* monoclinic hafnium(IV) oxide (P2_1/c, monoclinic), Sn_Hf-C_O associate, lowest-energy structure taken separately for each charge: HSE06 (remark: not checked against measurements) min eig(P_ij), elastic dipole tensor, q = +2, E_F − E_VBM = 0 (positive for expansion) -1.2 eV, elastic dipole tensor, middle principal component, q = +2, E_F at VBM, positive if the defect expands the lattice 16.3 eV, maximum eigenvalue of the elastic dipole tensor P_ij for q = +2 and E_F = E_VBM (positive = expansive) 23.3 eV
* wurtzite gallium mononitride (P6_3mc, hexagonal), F_i-S_N associate, lowest-energy structure taken separately for each charge: r²SCAN (remark: not checked against measurements) minimum principal component of the elastic dipole tensor for q = 0 (positive = expansive) 23.1 eV, second-largest principal component of the elastic dipole tensor for charge state 0 (positive if the defect expands the lattice) 24.2 eV, largest principal value of the elastic dipole tensor in charge state 0 (positive for lattice expansion) 26.1 eV
* hafnium zirconate (Pc, monoclinic), Ta_Hf-Ga_Hf associate, chemically ordered alloy, most stable configuration at every charge state: r²SCAN (remark: not checked against measurements) min eig(P_ij), elastic dipole tensor, q = -2, E_F − E_VBM = 0 (positive for expansion) -2.5 eV, elastic dipole tensor, middle principal component, q = -2, E_F at VBM, positive if the defect expands the lattice 8.4 eV, maximum eigenvalue of the elastic dipole tensor P_ij for q = -2 and E_F = E_VBM (positive = expansive) 11.8 eV
* diamond cubic Si (Fd-3m), In on Si's site next to S on Si's site, in its lowest form at each charge: DD-r2SCAN minimum principal component of the elastic dipole tensor for q = 0 (positive = expansive) 2.7 eV, second-largest principal component of the elastic dipole tensor for charge state 0 (positive if the defect expands the lattice) 7.8 eV, largest principal value of the elastic dipole tensor in charge state 0 (positive for lattice expansion) 7.8 eV
* low quartz (silicon(IV) oxide), Ga_Si-C_O associate, lowest-energy structure taken separately for each charge: DD-r2SCAN (remark: the pair may not be bound; the supercell may bias an open shell's anisotropy; depends on the cell's size; not checked against measurements) min eig(P_ij), elastic dipole tensor, q = -2, E_F − E_VBM = 0 (positive for expansion) -14.5 eV, elastic dipole tensor, middle principal component, q = -2, E_F at VBM, positive if the defect expands the lattice 5.5 eV, maximum eigenvalue of the elastic dipole tensor P_ij for q = -2 and E_F = E_VBM (positive = expansive) 8.4 eV
* 4H-SiC (P63mc), Ga on Si's site next to O on C's site, in its lowest form at each charge: DD-r2SCAN (remark: not checked against measurements) min eig(P_ij), elastic dipole tensor, q = +1, E_F − E_VBM = 0 (positive for expansion) 1.0 eV, elastic dipole tensor, middle principal component, q = +1, E_F at VBM, positive if the defect expands the lattice 4.2 eV, maximum eigenvalue of the elastic dipole tensor P_ij for q = +1 and E_F = E_VBM (positive = expansive) 4.2 eV
* ZB gallium monoarsenide, Sn_Ga-Cu_Ga associate, lowest-energy structure taken separately for each charge: r²SCAN min eig(P_ij), elastic dipole tensor, q = -1, E_F − E_VBM = 0 (positive for expansion) 2.6 eV, elastic dipole tensor, middle principal component, q = -1, E_F at VBM, positive if the defect expands the lattice 2.7 eV, maximum eigenvalue of the elastic dipole tensor P_ij for q = -1 and E_F = E_VBM (positive = expansive) 2.9 eV
* zircon-type hafnium(IV) silicate, H_i-N_O associate, lowest-energy structure taken separately for each charge: r²SCAN (remark: not checked against measurements) minimum principal component of the elastic dipole tensor for q = 0 (positive = expansive) 2.5 eV, second-largest principal component of the elastic dipole tensor for charge state 0 (positive if the defect expands the lattice) 4.0 eV, largest principal value of the elastic dipole tensor in charge state 0 (positive for lattice expansion) 7.2 eV
* cubic gallium monophosphide, V_Ga-Si_Ga associate, lowest-energy structure taken separately for each charge: r²SCAN (remark: not checked against measurements) min eig(P_ij), elastic dipole tensor, q = -1, E_F − E_VBM = 0 (positive for expansion) -13.1 eV, elastic dipole tensor, middle principal component, q = -1, E_F at VBM, positive if the defect expands the lattice -6.8 eV, maximum eigenvalue of the elastic dipole tensor P_ij for q = -1 and E_F = E_VBM (positive = expansive) -5.4 eV
* wurtzite aluminium nitride (P6_3mc, hexagonal), Zn_Al-Be_Al associate, lowest-energy structure taken separately for each charge: DD-r2SCAN (remark: not checked against measurements) min eig(P_ij), elastic dipole tensor, q = -1, E_F − E_VBM = 0 (positive for expansion) -7.3 eV, elastic dipole tensor, middle principal component, q = -1, E_F at VBM, positive if the defect expands the lattice 4.7 eV, maximum eigenvalue of the elastic dipole tensor P_ij for q = -1 and E_F = E_VBM (positive = expansive) 5.1 eV
* gallium(III) antimonide-I, Zn_Ga-Te_Sb associate, lowest-energy structure taken separately for each charge: HSE06 (remark: not checked against measurements) minimum principal component of the elastic dipole tensor for q = 0 (positive = expansive) 0.4 eV, second-largest principal component of the elastic dipole tensor for charge state 0 (positive if the defect expands the lattice) 0.7 eV, largest principal value of the elastic dipole tensor in charge state 0 (positive for lattice expansion) 0.7 eV
* C (Fd-3m), Be on C's site next to Sn on C's site, in its lowest form at each charge: HSE06 minimum principal component of the elastic dipole tensor for q = 0 (positive = expansive) 23.3 eV, second-largest principal component of the elastic dipole tensor for charge state 0 (positive if the defect expands the lattice) 57.5 eV, largest principal value of the elastic dipole tensor in charge state 0 (positive for lattice expansion) 57.5 eV